{"compound": "Hf₄ZrSe₈Te₂", "space_group": "P3m1", "system": "at 2 GPa", "method": "OFR2", "density of states within about 0.4 eV of the Fermi level [states/eV per atom]": 0.182}
{"compound": "HfZr₅C₃N₃", "space_group": "Cm", "system": "-3.6% biaxial strain in the (001) plane", "method": "LDA", "density of states within about 0.4 eV of the Fermi level [states/eV per atom]": 0.301}
{"compound": "CoAlSi (cobalt aluminum silicide)", "space_group": "Pnma", "method": "r2SCAN", "density of states within about 0.4 eV of the Fermi level [states/eV per atom]": 0.431}
{"compound": "CrRh₂ intermetallic", "space_group": "Pnma", "method": "LDA", "density of states within about 0.4 eV of the Fermi level [states/eV per atom]": 0.921}
{"compound": "TaW₃Se₈ (tantalum tungsten selenide)", "space_group": "Pmm2", "system": "+1.6% biaxial strain in the (010) plane, other dimensions held", "method": "optB88-vdW", "density of states within about 0.4 eV of the Fermi level [states/eV per atom]": 0.289}
{"compound": "Ta₃NbAl₁₂ intermetallic", "space_group": "Im3̄m", "method": "r2SCAN", "density of states within about 0.4 eV of the Fermi level [states/eV per atom]": 0.491}
{"compound": "Fe₅Si₇ (iron silicide)", "space_group": "I4mm", "system": "-1% biaxial strain in the (001) plane", "method": "TASK", "density of states within about 0.4 eV of the Fermi level [states/eV per atom]": 0.528, "spin polarisation near the Fermi level [%]": -64.62, "largest spin moment on one atom [μB]": 1.423}
{"compound": "Fe₂Cu₃Ge (iron copper germanide)", "space_group": "P6₃/mmc", "method": "r2SCAN-L", "density of states within about 0.4 eV of the Fermi level [states/eV per atom]": 0.573, "spin polarisation near the Fermi level [%]": -42.93, "largest spin moment on one atom [μB]": 2.760}
{"compound": "Ir4Pt6Ni2CuAu3", "space_group": "P1", "method": "r2SCAN", "density of states within about 0.4 eV of the Fermi level [states/eV per atom]": 1.073}
{"compound": "MgAgZn₂Te₄ (magnesium silver zinc telluride)", "space_group": "Ama2", "method": "SOGGA", "density of states within about 0.4 eV of the Fermi level [states/eV per atom]": 0.373}
{"compound": "La₄FeCuCo₂Ge₈", "space_group": "Cm", "system": "-3% biaxial strain in the (001) plane", "method": "LDA", "density of states within about 0.4 eV of the Fermi level [states/eV per atom]": 0.560}
{"compound": "Y₄SnPTe₂", "space_group": "Imma", "method": "r2SCAN", "density of states within about 0.4 eV of the Fermi level [states/eV per atom]": 0.262, "shear modulus (Hill average) [GPa]": 42.44, "Young's modulus (Hill average) [GPa]": 105.0, "Poisson's ratio (Hill average)": 0.237, "longitudinal speed of sound in a polycrystal [km/s]": 4.684, "transverse speed of sound in a polycrystal [km/s]": 2.751}
{"compound": "Sc₄Ni₆SiGe", "space_group": "P3̄m1", "system": "+0.8% uniaxial strain along [11-20]", "method": "PBEsol", "density of states within about 0.4 eV of the Fermi level [states/eV per atom]": 0.623, "energy relative to the unstrained cell [meV/atom]": 0.658, "uniaxial stress, positive in tension [GPa]": 1.855}
{"compound": "SrCaPt6In4", "space_group": "P6/mmm", "method": "WC", "remark": "doubtful", "density of states within about 0.4 eV of the Fermi level [states/eV per atom]": 0.270}
{"compound": "Ag2ZnAsSeS3", "space_group": "Cc", "method": "MGGAC", "density of states within about 0.4 eV of the Fermi level [states/eV per atom]": 0.312}
{"compound": "Cr₂OTeBr₂", "space_group": "Pmmn", "system": "at 1 GPa", "method": "MS-B86bl", "density of states within about 0.4 eV of the Fermi level [states/eV per atom]": 0.390, "spin polarisation near the Fermi level [%]": 81.74, "largest spin moment on one atom [μB]": 3.455}
{"compound": "Pu2C3-type Y₂C₃", "system": "+0.8% uniaxial strain along [001]", "method": "PBEsol", "density of states within about 0.4 eV of the Fermi level [states/eV per atom]": 0.358, "energy relative to the unstrained cell [meV/atom]": 0.442, "uniaxial stress, positive in tension [GPa]": 1.940}
{"compound": "Pd₅Ag₂Cu₂Sn₃ intermetallic", "space_group": "Imm2", "system": "-1.2% uniaxial strain along [001]", "method": "HSE06", "density of states within about 0.4 eV of the Fermi level [states/eV per atom]": 0.298}
{"compound": "MgTi2O4", "space_group": "Fd-3m", "system": "+2.4% uniaxial strain along [111]", "method": "BEEF-vdW", "density of states within about 0.4 eV of the Fermi level [states/eV per atom]": 0.640}
{"compound": "Al₃Sb₂As", "space_group": "Cmcm", "system": "+2.4% uniaxial strain along [001]", "method": "r2SCAN", "density of states within about 0.4 eV of the Fermi level [states/eV per atom]": 0.321, "energy relative to the unstrained cell [meV/atom]": 3.668, "uniaxial stress, positive in tension [GPa]": 2.165}
{"compound": "Ge₃Si₂C", "space_group": "P3m1", "method": "r2SCAN-L", "density of states within about 0.4 eV of the Fermi level [states/eV per atom]": 0.112}
{"compound": "FePt₃Ni₈ intermetallic", "space_group": "P2/m", "system": "+3% biaxial strain in the (100) plane", "method": "BEEF-vdW", "density of states within about 0.4 eV of the Fermi level [states/eV per atom]": 1.284, "spin polarisation near the Fermi level [%]": -54.60, "largest spin moment on one atom [μB]": 2.958}
{"compound": "Y₅ScZn₆ intermetallic", "space_group": "Immm", "method": "r2SCAN", "density of states within about 0.4 eV of the Fermi level [states/eV per atom]": 0.772}
{"compound": "Sc₄AsTeSe₃", "space_group": "P1", "system": "Cm order", "method": "MS1", "density of states within about 0.4 eV of the Fermi level [states/eV per atom]": 0.332}
{"compound": "LuIn₂ intermetallic", "space_group": "P6/mmm", "method": "PBEsol", "remark": "doubtful", "density of states within about 0.4 eV of the Fermi level [states/eV per atom]": 0.392}
{"compound": "LiPdAu₃C₆N₆", "space_group": "P312", "method": "vdW-DF3-opt2", "remark": "doubtful: the average over energy may be far from the value at the Fermi level itself, and can even change the other way", "density of states within about 0.4 eV of the Fermi level [states/eV per atom]": 0.337}
{"compound": "FePdCu₂ intermetallic", "space_group": "I4̄m2", "system": "spins 120° spiral", "method": "r2SCAN", "density of states within about 0.4 eV of the Fermi level [states/eV per atom]": 0.623, "largest spin moment on one atom [μB]": 3.314, "energy relative to the parallel start [meV per Fe atom]": 67.91}
{"compound": "Ni₂Cu₄SnBi₇ intermetallic", "space_group": "Pm", "method": "r2SCAN", "density of states within about 0.4 eV of the Fermi level [states/eV per atom]": 0.419}
{"compound": "Cd2GeSe4", "space_group": "Aem2", "method": "PBEsol+D3(BJ)", "density of states within about 0.4 eV of the Fermi level [states/eV per atom]": 0.104}
{"compound": "MnCo₂Pt₈ intermetallic", "space_group": "C2/m", "system": "-3% biaxial strain in the (100) plane, other dimensions held", "method": "PBEsol", "density of states within about 0.4 eV of the Fermi level [states/eV per atom]": 1.106, "spin polarisation near the Fermi level [%]": -10.90, "largest spin moment on one atom [μB]": 3.317, "energy relative to the unstrained cell [meV/atom]": 50.40, "mean in-plane stress, positive in tension [GPa]": -20.48}
{"compound": "4Hc-TaSe₂", "system": "+6.75% shear strain between [11-20] and [0001]", "method": "HSE06+D3(BJ)", "density of states within about 0.4 eV of the Fermi level [states/eV per atom]": 0.512}
{"compound": "Sc₂NiIn₈ intermetallic", "space_group": "P4/mmm", "method": "r2SCAN+rVV10", "density of states within about 0.4 eV of the Fermi level [states/eV per atom]": 0.387}